Calculated properties

| Crystal | Symmetry | Method | Remark | Transition-state energy for splitting N2 in r2SCAN [eV] |
|---|---|---|---|---|
| orthorhombic BiPbLa₂(010) | Cmcm, #63 | DFT (r2SCAN) | on the La side of (010), next to La and Pb, at a higher saddle than the lowest, with the bond at 2.11 Å | 0.76 |